formula; space group; system; functional; remark; result
BaSrAg2Zn2; P-3m1; -; r2SCAN; -; "a 4.636 Å; c-axis lattice parameter 8.852 Å; density ρ 5.759 g/cm^3; ⟨dNN⟩ 2.942 Å; minimum atomic pair distance r_min 2.677 Å"
Ba4C4BrCl; C2; -; PBEsol; doubtful: the average over energy may be far from the value at the Fermi level itself, and can even change the other way; DOS within ~0.4 eV of EF 0.357 states/eV per atom
TaNbVW; -; (110) slab, ~11 Å thick, outermost Nb replaced by Hf; HSE12s; -; computed energy gap 0.00 eV
Pd2Ni; I4/mmm; (0 0 1)-oriented surface, 21.8-Å-thick slab; PBEsol; -; "DOS within ~0.2 eV of EF 1.491 states/eV per atom; near-EF spin polarization -69.02 %; highest spin magnetic moment among all atomic sites 0.912 Bohr magnetons"
Pd8AuIn2; Immm; (001) surface, 12.0 Å film; r2SCAN+SOC; -; DOS within ~0.2 eV of EF 0.680 states/eV per atom
In8Al2As8BiSb; Pm; -; r2SCAN-L; -; alloy formation enthalpy from the R3m parent compounds In4AlAs4Sb and In4AlAs4Bi 0.475 meV atom⁻¹
Ti5Pt4Pd; P4/mmm; (1 1 0)-oriented surface, 7.9-Å-thick slab; PBEsol; -; workfunction 4.22 eV
V3W5; P4/mmm; neutral vanadium on the W site (next to 5 V and 9 W), 32-atom host supercell, V-rich regime; HSE06; doubtful: it includes the strain energy of another functional's geometry; formation energy 0.04 eV